## CsNaBiS2 in Pc
r2SCAN+rVV10 results
average volume per atom: 32.6 A^3/atom

## LiAsTeO₆ in #149
r2SCAN+rVV10 results
average volume per atom: 10.9 A^3/atom

## LiNbSeS in #62
r2SCAN+rVV10 results
average volume per atom: 16.8 A^3/atom

## Hf3NbCo8 in R3m
DFT-r2SCAN results
average volume per atom: 13.5 A^3/atom

## Ca₆La₅InGa₁₈O₆S₃₆ in #1
DFT-HSE06 results
average volume per atom: 21.9 A^3/atom

## VMo₂Si₆ in #71
OFR2 results
average volume per atom: 13.1 A^3/atom

## Co3Si4O10Cl2 in C2/m
r2SCAN+U+rVV10 results
average volume per atom: 12.1 A^3/atom

## CuNbMoO₆ in #4
DFT-r2SCAN results
average volume per atom: 11.6 A^3/atom

## Zr₃SbO₈ in #1
DFT-r2SCAN results
average volume per atom: 12.1 A^3/atom

## Zn₆Ga₅SbSe₁₆ in #81
r2SCAN+rVV10 results
average volume per atom: 23.9 A^3/atom

## Ag₁₆FeAl₇B₈O₃₂ in #82
DFT-r2SCAN results
average volume per atom: 10.9 A^3/atom

## Li₄MgAs₂ in #166
HSE06+D3 results
average volume per atom: 14.8 A^3/atom

## Cs₂Cd₂O₃ in #12
DFT-r2SCAN results
average volume per atom: 21.5 A^3/atom

## V₇Mn₆Fe₂ in #123
DFT-r2SCAN results
average volume per atom: 13.0 A^3/atom

## Na6Ba2SrTe6 in P-3m1
r2SCAN+rVV10 results
average volume per atom: 35.2 A^3/atom

## Pd₄Cu₃Hg₈ in #139
DFT-r2SCAN results
average volume per atom: 17.4 A^3/atom